DFT results

* Pb2CaBr6, Te incorporated on the Br sublattice (next to 3 Pb) in a sheet, 1/18 substitution: rev-vdW-DF2 (remark: doubtful) EA 6.39 eV